First-principles data

Q: What does r2SCAN give for Se5 Sn7 Te2 (No. 166) ([112̄0], [0001] shear strain component = +2.25%)?
A: The average nearest-neighbor distance is 3.015 angstrom, the minimum first-shell distance around Sn is 2.978 angstrom and the largest Sn–ligand distance in the first coordination shell is 3.176 angstrom.

Task: estimate the r2SCAN result for Ti2Ge5C7 (R3m) (+2.4% biaxial strain in the (0001) plane, other dimensions held).
Answer: average nearest-neighbor distance 2.012 angstrom, minimum first-shell distance around C 1.977 angstrom and largest C–ligand distance in the first coordination shell 2.076 angstrom